Relaxed structures from a DFT study of Si on Al's site in Al8SbAs7 (F-43m)

They can include metastable forms and reference structures, such as a clean host or a free molecule. Learned potentials proposed many of the starting structures, and made any amorphous part.

A periodic cell (Al31As28Sb4Si, charge +1), relaxed in r2SCAN:
64
Lattice="0 11.485 0 -11.485 0 0 0 0 11.485" pbc="T T T"
Sb -11.483 0.003 0.018
As -8.643 2.842 0.042
As -2.878 2.87 0.005
As -8.615 8.608 0.006
Al -4.313 1.431 1.432
Al -1.427 4.307 1.402
Al -10.055 7.173 1.432
Al -7.179 10.059 1.403
Si -10.008 1.479 1.468
Al -7.237 4.25 1.532
Al -4.254 7.231 1.495
Al -1.51 9.976 1.531
As -8.655 0.045 2.835
As -11.442 2.831 2.835
As -2.886 0.004 2.875
As -5.722 2.876 2.874
As -2.861 5.723 2.864
As -8.61 5.765 2.874
As -11.482 8.601 2.875
As -5.762 8.624 2.864
Al -7.244 1.532 4.241
Al -9.953 4.242 4.241
Al -1.434 1.4 4.311
Al -4.304 4.315 4.316
Al -7.171 7.183 4.316
Al -1.505 7.229 4.251
Al -4.256 9.98 4.251
Al -10.087 10.053 4.31
As -2.861 2.867 5.726
As -5.74 5.746 5.74
Sb -0.004 5.717 5.723
As -8.62 8.626 5.726
As -2.874 8.611 5.749
Sb -5.769 11.481 5.723
As -8.609 2.876 5.762
As -0.003 11.483 5.752
Al -10.055 1.432 7.172
Al -4.255 1.484 7.228
Al -1.502 4.245 7.239
Al -7.168 4.318 7.179
Al -10.001 7.231 7.228
Al -4.314 7.173 7.175
Al -7.242 9.985 7.239
Al -1.438 10.047 7.178
As -8.616 0.01 8.607
As -11.477 2.871 8.608
As -5.753 2.87 8.617
As -8.617 5.732 8.618
As -2.872 5.751 8.611
As -5.736 8.614 8.611
As -0.005 8.621 8.62
As -2.865 11.48 8.62
Al -1.5 1.519 9.985
Al -4.247 4.248 9.983
Al -7.239 7.239 9.983
Al -1.436 7.176 10.049
Al -9.966 9.986 9.985
Al -4.311 10.05 10.049
Al -7.173 1.408 10.052
Al -10.078 4.312 10.052
As -5.734 0.002 11.482
Sb -5.757 5.729 11.478
As 0 5.752 11.481
As -2.867 8.62 11.478

A periodic cell (Al31As28Sb4Si, charge -1), relaxed in r2SCAN with forces of up to 0.20 eV/Å left:
64
Lattice="0 11.485 0 -11.485 0 0 0 0 11.485" pbc="T T T"
Sb -5.774 5.712 0.046
Sb -11.308 0.178 0.147
Al -4.294 1.423 1.429
Al -1.463 4.296 1.39
Al -10.062 7.191 1.429
Al -7.19 10.022 1.39
Al -1.423 10.062 1.39
Al -4.247 7.239 1.483
Al -7.295 4.19 1.573
Si -9.319 2.166 2.173
As -0.02 8.623 2.844
As -2.862 11.465 2.844
As -5.683 2.865 2.874
As -0.034 2.89 2.87
As -2.865 5.734 2.861
As -8.62 5.802 2.874
As -5.751 8.621 2.861
As -8.595 11.451 2.87
Al -7.275 1.562 4.209
Al -9.924 4.211 4.209
Al -1.481 7.228 4.241
Al -4.258 10.005 4.241
Al -1.446 1.402 4.296
Al -4.294 4.309 4.311
Al -7.177 7.191 4.311
Al -10.083 10.039 4.296
Sb -5.752 0.034 5.723
As -2.864 2.868 5.735
Sb -11.453 5.734 5.723
As -5.752 5.734 5.738
As -8.618 8.622 5.735
As -2.884 8.602 5.727
As -0.005 11.481 5.74
As -8.611 2.875 5.795
Al -10.056 1.429 7.191
Al -4.242 1.484 7.246
Al -7.179 4.306 7.198
Al -1.486 4.255 7.22
Al -10.002 7.243 7.246
Al -4.319 7.166 7.166
Al -7.231 10 7.22
Al -1.449 10.036 7.164
As -5.758 2.861 8.628
As -0.029 2.853 8.607
As -8.624 5.727 8.628
As -2.888 5.733 8.603
As -5.752 8.597 8.603
As -0.021 8.621 8.617
As -8.632 11.456 8.607
As -2.865 11.464 8.617
Al -7.194 1.382 10.04
Al -1.439 1.404 10.043
Al -4.27 4.247 10.004
Al -10.104 4.291 10.04
Al -7.238 7.215 10.004
Al -1.454 7.171 10.036
Al -10.081 10.047 10.043
Al -4.315 10.031 10.035
As -2.878 2.845 11.454
As -8.634 2.852 11.45
As -0.015 5.744 11.477
As -8.64 8.608 11.453
As -2.864 8.621 11.469
As -5.741 11.47 11.477

A periodic cell (Al31As28Sb4Si, charge +1), relaxed in r2SCAN:
64
Lattice="0 11.485 0 -11.485 0 0 0 0 11.485" pbc="T T T"
Sb -11.472 0.014 0.009
As -8.609 2.877 0.001
As -2.865 2.892 0.001
Sb -5.736 5.75 0.026
As -8.594 8.62 0.002
As -2.862 8.623 0.006
Al -4.308 1.438 1.437
Al -1.422 4.315 1.436
Al -10.047 7.177 1.437
Al -7.17 10.064 1.436
Al -9.98 1.506 1.509
Al -7.238 4.247 1.508
Al -4.236 7.249 1.504
Al -1.484 10.001 1.501
As -8.603 0.003 2.879
As -2.862 0.005 2.884
As -11.482 2.882 2.879
As -5.728 2.889 2.889
As -2.863 5.744 2.87
As -8.596 5.757 2.889
As -11.48 8.623 2.884
As -5.741 8.623 2.87
Al -1.421 1.436 4.313
Al -7.232 1.506 4.253
Al -9.979 4.253 4.253
Al -4.276 4.319 4.318
Al -7.166 7.209 4.318
Al -1.488 7.219 4.254
Al -4.267 9.997 4.254
Al -10.05 10.064 4.313
As 0 0 5.749
As -2.865 2.87 5.739
As -8.615 8.621 5.738
Sb -5.729 0.022 5.751
As -8.595 2.89 5.757
Sb -11.463 5.757 5.751
As -5.701 5.785 5.79
As -2.894 8.591 5.793
Al -10.047 1.439 7.187
Al -7.169 4.316 7.216
Al -1.494 4.259 7.211
Si -4.299 7.187 7.178
Al -7.226 9.991 7.211
Al -1.42 10.065 7.216
Al -4.235 1.507 7.251
Al -9.978 7.25 7.251
As -2.861 0.01 8.624
As -5.746 2.866 8.625
As -0.004 2.89 8.616
As -8.619 5.739 8.625
As -2.905 5.791 8.584
As -11.475 8.625 8.625
As -5.694 8.58 8.584
As -8.595 11.482 8.616
Al -1.485 1.508 10.002
Al -4.275 4.255 9.997
Al -7.231 7.211 9.997
Al -9.977 10.001 10.003
Al -7.177 1.429 10.065
Al -10.056 4.309 10.065
Al -1.427 7.211 10.058
Al -4.274 10.058 10.059
As -0.006 5.75 11.479
As -5.735 11.48 11.479

A periodic cell (Al31As28Sb4Si, charge -1), relaxed in r2SCAN with forces of up to 0.11 eV/Å left:
64
Lattice="0 11.485 0 -11.485 0 0 0 0 11.485" pbc="T T T"
As -2.878 2.877 0.001
Sb -5.742 5.744 0.002
As -8.608 8.608 0.001
As -2.868 8.618 0.029
Al -4.324 1.432 1.436
Al -1.434 4.316 1.421
Al -10.054 7.162 1.436
Al -7.17 10.051 1.421
Al -10.001 1.485 1.484
Al -7.253 4.232 1.475
Al -4.247 7.238 1.512
Al -1.497 9.989 1.516
As -5.758 2.862 2.857
As -0.022 2.856 2.86
As -8.623 5.727 2.857
As -2.887 5.708 2.868
As -5.777 8.598 2.868
As -0.008 8.6 2.885
As -8.629 11.463 2.86
As -2.885 11.477 2.885
Al -7.254 1.483 4.232
Al -10.003 4.231 4.232
Al -1.512 7.191 4.247
Al -4.295 9.973 4.248
Al -1.442 1.416 4.318
Al -4.4 4.337 4.333
Al -7.148 7.086 4.333
Al -10.069 10.043 4.318
Sb -5.75 0.006 5.742
As -8.623 2.862 5.729
As -2.894 2.869 5.705
Sb -11.478 5.737 5.743
As -8.616 8.592 5.705
As -2.875 8.611 5.73
As -5.681 5.803 5.781
As -0.012 11.473 5.76
Al -7.137 4.348 7.079
Al -10.056 1.43 7.161
Al -4.252 1.513 7.237
Al -1.505 4.227 7.196
Al -9.972 7.234 7.237
Al -7.258 9.979 7.196
Al -1.458 10.028 7.216
Si -3.524 7.96 7.974
As -8.611 0.001 8.6
As -2.874 0.035 8.617
As -5.769 2.884 8.59
As 0.001 2.874 8.601
As -8.602 5.717 8.59
As -2.839 5.724 8.625
As -11.45 8.611 8.616
As -5.761 8.647 8.626
Al -7.166 1.428 10.04
Al -1.492 1.509 9.993
Al -4.275 4.245 9.98
Al -10.058 4.32 10.041
Al -7.241 7.211 9.979
Al -1.446 7.212 10.039
Al -9.976 9.992 9.992
Al -4.275 10.041 10.04
As -5.73 0.003 11.479
As -8.627 2.858 11.457
As -11.483 5.756 11.478
Sb -0.008 11.476 11.482

A periodic cell (Al31As28Sb4Si, atomic moments summing to 0.4 μB), relaxed in r2SCAN:
64
Lattice="0 11.485 0 -11.485 0 0 0 0 11.485" pbc="T T T"
Sb -11.478 0.007 0.007
As -5.738 0.011 0.006
As -2.869 2.878 0.016
As -11.475 5.747 0.006
As -8.607 8.617 0.016
Al -1.421 4.315 1.436
Al -7.17 10.065 1.436
Al -4.316 1.422 1.455
Al -9.982 1.503 1.495
Al -7.225 4.26 1.497
Al -10.063 7.17 1.455
Al -4.236 7.25 1.486
Al -1.484 10.002 1.506
As -8.611 0.003 2.878
As -11.482 2.875 2.878
As -5.735 2.877 2.874
As -2.863 5.748 2.865
As -8.608 5.75 2.874
As -5.738 8.623 2.865
As -0.009 8.62 2.899
As -2.866 11.476 2.899
Al -1.425 1.431 4.32
Al -7.233 1.503 4.254
Al -9.982 4.252 4.254
Al -4.302 4.316 4.289
Al -7.169 7.183 4.289
Al -1.507 7.218 4.277
Al -4.268 9.978 4.277
Al -10.055 10.06 4.32
Sb -5.732 0.022 5.749
As -2.857 2.895 5.735
Sb -11.463 5.753 5.749
As -5.724 5.761 5.704
As -8.59 8.629 5.735
As -8.609 2.877 5.758
As -2.929 8.557 5.823
As -0.013 11.472 5.754
Al -10.062 1.423 7.191
Al -4.232 1.515 7.235
Al -7.16 4.325 7.175
Al -1.463 4.258 7.235
Si -4.36 7.126 7.24
Al -9.971 7.253 7.235
Al -7.227 10.022 7.235
Al -1.443 10.043 7.213
As -8.604 0.015 8.624
As -2.86 0.02 8.622
As -11.471 2.881 8.624
As -5.731 2.89 8.613
As -8.595 5.755 8.613
As -2.823 5.773 8.612
As -11.466 8.625 8.622
As -5.713 8.662 8.613
Al -1.483 1.509 10.005
Al -4.236 4.264 9.993
Al -7.221 7.249 9.993
Al -9.976 10.002 10.005
Al -7.159 1.441 10.054
Al -10.045 4.326 10.054
Al -1.399 7.191 10.064
Al -4.295 10.087 10.064
As -8.602 2.883 11.479
Sb -5.732 5.753 11.483
As -2.854 8.631 11.476

A periodic cell (Al63As56Sb8Si, charge +1), relaxed in r2SCAN:
128
Lattice="-11.485 0 11.485 0 11.485 11.485 -11.485 11.485 0" pbc="T T T"
Sb -5.745 5.74 0.005
As -8.615 8.607 0.008
As -2.878 0.006 2.87
As -5.739 2.871 2.872
As -8.612 5.745 2.873
As -2.859 5.725 2.87
As -11.477 8.606 2.871
As -5.756 8.622 2.871
Al -4.312 4.309 4.308
Al -7.174 7.172 4.309
Al -10.081 10.052 4.316
Al -12.917 12.888 4.314
Sb -5.745 0.002 5.741
As -8.612 2.872 5.746
As -2.862 2.87 5.727
Sb -11.482 5.74 5.74
As -5.742 5.74 5.742
Sb -0.003 5.727 5.726
As -8.612 8.62 5.729
As -2.871 8.611 5.746
Sb -5.755 11.48 5.729
As -14.355 8.614 5.75
As -11.483 11.485 5.753
As -8.608 14.36 5.766
Al -7.176 4.309 7.172
Al -9.995 7.236 7.237
Al -4.311 7.174 7.172
Al -7.239 9.992 7.24
Al -12.921 10.05 7.181
Al -10.052 12.918 7.187
Al -15.734 12.977 7.236
Al -12.977 15.73 7.238
As -5.758 2.87 8.624
As -14.356 5.749 8.616
As -8.614 5.725 8.625
As -2.872 5.745 8.612
As -17.222 8.614 8.617
As -11.487 8.616 8.615
As -5.738 8.611 8.613
As -0.006 8.618 8.619
As -14.354 11.483 8.615
As -8.611 11.489 8.616
As -2.866 11.477 8.619
As -11.48 14.357 8.616
As -5.748 14.353 8.617
As -8.617 17.222 8.618
Al -12.921 7.183 10.048
Al -7.24 7.239 9.992
Al -9.991 9.994 9.993
Al -15.788 10.051 10.048
Al -12.977 12.98 9.993
Al -15.731 15.73 9.992
Al -10.084 4.315 10.053
Al -4.315 10.054 10.054
Al -18.656 12.887 10.054
Al -7.176 12.918 10.057
Al -10.053 15.795 10.057
Al -12.916 18.655 10.054
Sb -5.758 5.727 11.482
As -11.485 5.755 11.485
As -14.354 8.616 11.483
As -8.612 8.616 11.49
As -2.866 8.618 11.478
Sb -22.964 11.495 11.493
As -17.216 11.485 11.486
Sb -11.482 11.487 11.487
As -5.743 11.483 11.483
As -20.129 14.326 11.531
As -14.354 14.357 11.49
As -8.614 14.355 11.481
As -2.88 14.356 11.491
As -11.486 17.226 11.484
Al -12.916 4.314 12.885
Al -10.052 7.188 12.917
Al -18.655 10.054 12.888
Al -7.176 10.058 12.918
Al -15.783 12.918 12.918
Al -4.324 12.917 12.916
Al -12.913 15.795 12.918
Al -10.053 18.647 12.917
Al -15.732 7.236 12.975
Al -12.976 9.994 12.979
Si -21.492 12.96 12.961
Al -9.989 12.981 12.981
Al -18.717 15.739 13.021
Al -7.24 15.73 12.979
Al -15.738 18.717 12.983
Al -12.988 21.467 13.008
As -20.128 11.531 14.328
As -22.922 14.324 14.324
As -8.608 5.766 14.362
As -11.479 8.616 14.357
As -5.747 8.617 14.354
As -14.353 11.49 14.358
As -8.614 11.48 14.356
As -17.204 14.36 14.362
As -11.489 14.356 14.356
As -14.352 17.222 14.354
Al -12.977 7.239 15.728
Al -15.729 9.992 15.729
Al -18.715 13.02 15.739
Al -7.239 12.979 15.73
Al -21.435 15.737 15.737
Al -9.991 15.731 15.731
Al -12.984 18.719 15.739
Al -15.737 21.472 15.74
Al -10.052 10.058 15.794
Al -12.912 12.919 15.794
Al -15.785 15.807 15.806
Al -18.648 18.671 15.807
As -8.616 8.617 17.223
As -11.486 11.483 17.227
As -14.353 14.353 17.222
As -17.224 17.23 17.232
Al -10.053 12.918 18.646
Al -12.915 10.054 18.654
Al -15.737 12.984 18.718
Al -12.985 15.741 18.717
Al -18.65 15.807 18.67
Al -21.473 18.717 18.717
Al -15.795 18.663 18.662
Al -18.716 21.472 18.719
As -8.615 11.491 20.091
As -11.48 14.356 20.09
Al -12.989 13.01 21.465
Al -15.738 15.74 21.471
Al -18.717 18.718 21.472
Al -21.448 21.468 21.468

A periodic cell (Al31As28Sb4Si, charge +1), relaxed in HSE06:
64
Lattice="0 11.485 0 -11.485 0 0 0 0 11.485" pbc="T T T"
Sb -11.473 0.013 0.018
As -8.65 2.837 0.04
As -2.876 2.87 0.006
As -8.615 8.61 0.006
Al -4.313 1.431 1.433
Al -1.432 4.311 1.403
Al -10.055 7.174 1.433
Al -7.174 10.054 1.403
Si -10.005 1.48 1.476
Al -7.237 4.249 1.526
Al -4.254 7.232 1.492
Al -1.507 9.98 1.526
As -8.654 0.042 2.832
As -11.443 2.833 2.831
As -2.88 0.006 2.874
As -5.727 2.874 2.873
As -2.865 5.726 2.866
As -8.612 5.759 2.872
As -11.481 8.606 2.874
As -5.761 8.621 2.866
Al -7.24 1.526 4.246
Al -9.96 4.246 4.246
Al -4.255 9.982 4.25
Al -1.433 1.402 4.312
Al -4.307 4.314 4.315
Al -7.173 7.179 4.315
Al -1.504 7.231 4.25
Al -10.085 10.053 4.313
As -2.862 2.868 5.725
As -5.74 5.746 5.74
Sb -0.005 5.726 5.729
As -8.619 8.623 5.725
As -2.875 8.612 5.749
Sb -5.76 11.481 5.729
As -0.003 -0.001 5.751
As -8.61 2.875 5.757
Al -10.054 1.432 7.172
Al -4.253 1.488 7.231
Al -1.5 4.244 7.238
Al -7.169 4.317 7.176
Al -9.998 7.232 7.231
Al -4.313 7.173 7.175
Al -7.243 9.986 7.238
Al -1.438 10.047 7.176
As -8.617 0.01 8.611
As -11.477 2.869 8.61
As -5.756 2.871 8.618
As -8.615 5.73 8.618
As -2.871 5.749 8.611
As -5.737 8.615 8.611
As -0.01 8.618 8.618
As -2.868 11.476 8.618
Al -1.504 1.517 9.983
Al -4.248 4.247 9.984
Al -7.239 7.238 9.984
Al -9.969 9.982 9.983
Al -7.173 1.407 10.052
Al -10.08 4.314 10.051
Al -1.436 7.173 10.051
Al -4.313 10.049 10.051
As -5.736 0.002 11.483
As -11.484 5.75 11.484
Sb -5.756 5.73 11.477
As -2.866 8.62 11.476

A periodic cell (Al31As28Sb4Si, net moment 1 μB), relaxed in HSE06:
64
Lattice="0 11.485 0 -11.485 0 0 0 0 11.485" pbc="T T T"
Sb -11.448 0.038 0.044
As -5.735 0 0.011
As -8.635 2.85 0.038
As -2.873 2.877 0.008
Sb -5.739 5.747 0.012
As 0 5.751 0.011
As -8.609 8.612 0.007
Al -4.302 1.441 1.444
Al -1.448 4.304 1.426
Al -10.044 7.184 1.444
Al -7.182 10.038 1.426
Si -9.969 1.516 1.512
Al -7.234 4.251 1.54
Al -4.227 7.259 1.518
Al -1.499 9.986 1.539
As -8.637 0.038 2.835
As -11.448 2.848 2.834
As -2.872 0.018 2.879
As -5.712 2.883 2.88
As -2.854 5.739 2.875
As -8.603 5.773 2.88
As -11.468 8.614 2.879
As -5.746 8.631 2.876
Al -7.242 1.539 4.24
Al -9.947 4.243 4.24
Al -1.434 1.422 4.312
Al -4.289 4.317 4.319
Al -7.168 7.196 4.319
Al -1.502 7.251 4.252
Al -4.235 9.983 4.252
Al -10.064 10.051 4.312
Sb -5.749 0.011 5.732
As -2.851 2.878 5.737
Sb -11.475 5.737 5.733
As -5.732 5.753 5.749
As -8.607 8.634 5.736
As -11.479 0.007 5.751
As -8.605 2.881 5.762
As -2.863 8.622 5.761
Al -10.044 1.442 7.184
Al -4.237 1.503 7.248
Al -7.171 4.315 7.188
Al -9.982 7.248 7.248
Al -4.3 7.186 7.189
Al -1.434 10.051 7.192
Al -1.493 4.252 7.252
Al -7.234 9.993 7.252
As -8.606 0.021 8.617
As -2.853 0.002 8.63
As -11.464 2.879 8.617
As -5.751 2.88 8.626
As -8.606 5.734 8.626
As -2.862 5.761 8.621
As -11.483 8.633 8.63
As -5.725 8.623 8.62
Al -1.494 1.532 9.992
Al -4.238 4.252 9.988
Al -7.233 7.247 9.988
Al -9.954 9.992 9.992
Al -7.17 1.417 10.059
Al -10.068 4.315 10.059
Al -1.432 7.187 10.056
Al -4.298 10.054 10.056
As -2.852 8.634 11.479

A periodic cell (Al31As28Sb4Si, charge -1), relaxed in HSE06:
64
Lattice="0 11.485 0 -11.485 0 0 0 0 11.485" pbc="T T T"
Sb -5.777 5.708 0.05
Sb -11.274 0.211 0.177
Al -4.288 1.426 1.431
Al -1.462 4.296 1.386
Al -10.06 7.198 1.431
Al -7.189 10.023 1.385
Al -1.411 10.074 1.371
Al -4.249 7.236 1.48
Al -7.304 4.182 1.562
Si -9.318 2.167 2.177
As -0.028 8.63 2.837
As -2.855 11.458 2.838
As -5.69 2.865 2.872
As -0.034 2.879 2.855
As -2.864 5.734 2.86
As -8.621 5.795 2.872
As -5.752 8.622 2.86
As -8.606 11.451 2.855
Al -7.278 1.552 4.205
Al -9.934 4.208 4.206
Al -1.479 7.229 4.242
Al -4.257 10.006 4.242
Al -1.445 1.398 4.293
Al -4.293 4.306 4.31
Al -7.179 7.192 4.31
Al -10.087 10.04 4.293
Sb -5.755 0.036 5.72
As -0.001 -0.001 5.744
As -2.86 2.865 5.733
Sb -11.45 5.731 5.721
As -5.751 5.734 5.738
As -8.62 8.625 5.733
As -2.882 8.603 5.729
As -8.611 2.874 5.787
Al -10.053 1.433 7.196
Al -4.244 1.482 7.244
Al -7.179 4.306 7.198
Al -1.482 4.253 7.222
Al -10.004 7.242 7.244
Al -4.318 7.167 7.169
Al -7.233 10.003 7.222
Al -1.448 10.037 7.167
As -0.034 2.846 8.615
As -5.757 2.86 8.629
As -8.626 5.728 8.629
As -2.886 5.733 8.605
As -5.753 8.6 8.605
As -0.019 8.622 8.618
As -8.64 11.452 8.615
As -2.864 11.467 8.618
Al -7.196 1.379 10.04
Al -4.27 4.248 10.008
Al -10.106 4.29 10.04
Al -7.237 7.215 10.008
Al -1.453 7.173 10.037
Al -4.312 10.033 10.037
Al -1.427 1.385 10.057
Al -10.1 10.058 10.057
As -8.653 2.832 11.45
As -2.871 2.841 11.449
As -8.644 8.614 11.449
As -0.01 5.749 11.48
As -2.863 8.623 11.473
As -5.736 11.475 11.48

A periodic cell (Al31As28Sb4Si, charge +1), relaxed in DD-RSH-CAM:
64
Lattice="0 11.485 0 -11.485 0 0 0 0 11.485" pbc="T T T"
Sb -11.475 0.011 0.017
As -8.65 2.837 0.041
As -2.876 2.871 0.006
As -8.615 8.61 0.006
Al -4.313 1.431 1.433
Al -1.431 4.311 1.404
Al -10.055 7.174 1.433
Al -7.175 10.055 1.404
Si -10.006 1.479 1.475
Al -7.237 4.249 1.526
Al -4.254 7.232 1.492
Al -1.507 9.98 1.526
As -8.654 0.044 2.832
As -11.441 2.832 2.831
As -2.88 0.006 2.874
As -5.726 2.875 2.873
As -2.865 5.726 2.866
As -8.612 5.759 2.872
As -11.481 8.606 2.874
As -5.761 8.621 2.866
Al -7.241 1.526 4.245
Al -9.96 4.245 4.245
Al -4.255 9.982 4.25
Al -1.432 1.402 4.312
Al -4.307 4.314 4.315
Al -7.173 7.179 4.315
Al -1.504 7.231 4.25
Al -10.085 10.053 4.312
As -2.862 2.868 5.724
As -5.74 5.746 5.74
Sb -0.005 5.726 5.729
As -8.619 8.624 5.724
As -2.875 8.612 5.749
Sb -5.76 11.481 5.729
As -0.003 -0.001 5.75
As -8.61 2.876 5.758
Al -10.054 1.432 7.172
Al -4.253 1.488 7.231
Al -1.5 4.244 7.238
Al -7.169 4.317 7.177
Al -9.998 7.232 7.231
Al -4.314 7.173 7.175
Al -7.243 9.986 7.238
Al -1.438 10.047 7.176
As -8.617 0.011 8.611
As -11.476 2.869 8.61
As -5.756 2.871 8.618
As -8.615 5.73 8.618
As -2.871 5.75 8.611
As -5.737 8.615 8.61
As -0.01 8.618 8.618
As -2.868 11.476 8.618
Al -1.504 1.517 9.983
Al -4.247 4.247 9.984
Al -7.239 7.239 9.984
Al -9.969 9.983 9.983
Al -7.173 1.408 10.053
Al -10.079 4.313 10.052
Al -1.436 7.173 10.051
Al -4.313 10.049 10.051
As -5.736 0.003 11.483
As -11.484 5.75 11.484
Sb -5.756 5.73 11.477
As -2.866 8.62 11.476

A periodic cell (Al31As28Sb4Si, net moment 1 μB), relaxed in DD-RSH-CAM:
64
Lattice="0 11.485 0 -11.485 0 0 0 0 11.485" pbc="T T T"
Sb -11.45 0.036 0.042
As -5.734 0.001 0.011
As -8.635 2.85 0.04
As -2.873 2.877 0.008
Sb -5.739 5.747 0.011
As 0 5.751 0.011
As -8.608 8.612 0.008
Al -4.302 1.441 1.443
Al -1.445 4.303 1.426
Al -10.045 7.184 1.443
Al -7.182 10.041 1.426
Si -9.973 1.513 1.508
Al -7.234 4.252 1.541
Al -4.228 7.258 1.518
Al -1.5 9.986 1.54
As -8.638 0.041 2.835
As -11.444 2.847 2.835
As -2.872 0.019 2.88
As -5.711 2.883 2.88
As -2.854 5.738 2.875
As -8.603 5.774 2.88
As -11.467 8.613 2.88
As -5.747 8.632 2.875
Al -7.241 1.539 4.24
Al -9.946 4.244 4.24
Al -1.433 1.421 4.312
Al -4.29 4.317 4.32
Al -7.168 7.196 4.319
Al -1.502 7.25 4.252
Al -4.235 9.984 4.252
Al -10.064 10.053 4.312
Sb -5.749 0.01 5.733
As -2.851 2.878 5.735
Sb -11.475 5.737 5.733
As -5.732 5.753 5.75
As -8.607 8.635 5.735
As -11.479 0.007 5.752
As -8.605 2.881 5.762
As -2.863 8.622 5.76
Al -10.044 1.442 7.185
Al -4.237 1.503 7.248
Al -7.171 4.315 7.188
Al -9.982 7.248 7.248
Al -4.3 7.185 7.189
Al -1.434 10.051 7.192
Al -1.493 4.251 7.252
Al -7.234 9.992 7.252
As -8.606 0.022 8.618
As -2.853 0.002 8.63
As -11.464 2.88 8.617
As -5.751 2.879 8.626
As -8.606 5.734 8.626
As -2.862 5.761 8.621
As -11.483 8.633 8.63
As -5.725 8.623 8.62
Al -1.494 1.532 9.992
Al -4.238 4.252 9.988
Al -7.234 7.247 9.988
Al -9.954 9.992 9.992
Al -7.171 1.418 10.061
Al -10.068 4.314 10.061
Al -1.432 7.187 10.056
Al -4.298 10.054 10.056
As -2.852 8.634 11.48

A periodic cell (Al31As28Sb4Si, charge -1), relaxed in DD-RSH-CAM:
64
Lattice="0 11.485 0 -11.485 0 0 0 0 11.485" pbc="T T T"
Sb -5.777 5.708 0.051
Sb -11.268 0.217 0.181
Al -4.288 1.426 1.431
Al -1.463 4.296 1.385
Al -10.06 7.197 1.431
Al -7.19 10.022 1.385
Al -1.41 10.076 1.371
Al -4.248 7.237 1.481
Al -7.304 4.181 1.561
Si -9.32 2.165 2.176
As -0.028 8.631 2.837
As -2.854 11.458 2.837
As -5.691 2.864 2.872
As -0.034 2.879 2.854
As -2.864 5.733 2.859
As -8.621 5.795 2.872
As -5.752 8.622 2.859
As -8.606 11.451 2.854
Al -7.278 1.551 4.206
Al -9.935 4.208 4.206
Al -1.48 7.229 4.241
Al -4.256 10.006 4.241
Al -1.445 1.398 4.293
Al -4.294 4.306 4.31
Al -7.179 7.191 4.31
Al -10.087 10.04 4.293
Sb -5.754 0.036 5.721
As -0.001 -0.001 5.744
As -2.86 2.865 5.733
Sb -11.45 5.732 5.721
As -5.751 5.734 5.737
As -8.62 8.625 5.733
As -2.883 8.603 5.729
As -8.612 2.874 5.785
Al -10.053 1.433 7.196
Al -4.243 1.482 7.246
Al -7.18 4.306 7.198
Al -1.483 4.252 7.222
Al -10.003 7.243 7.246
Al -4.319 7.167 7.168
Al -7.233 10.002 7.222
Al -1.448 10.037 7.166
As -0.034 2.845 8.615
As -5.758 2.86 8.629
As -8.626 5.727 8.629
As -2.886 5.733 8.605
As -5.752 8.6 8.605
As -0.019 8.623 8.619
As -8.64 11.451 8.615
As -2.862 11.466 8.619
Al -7.196 1.379 10.04
Al -4.27 4.248 10.007
Al -10.107 4.289 10.04
Al -7.237 7.215 10.007
Al -1.453 7.173 10.038
Al -4.313 10.033 10.038
Al -1.426 1.385 10.057
Al -10.1 10.059 10.057
As -8.655 2.83 11.45
As -2.871 2.84 11.448
As -8.645 8.614 11.448
As -0.01 5.749 11.48
As -2.861 8.624 11.472
As -5.737 11.475 11.48
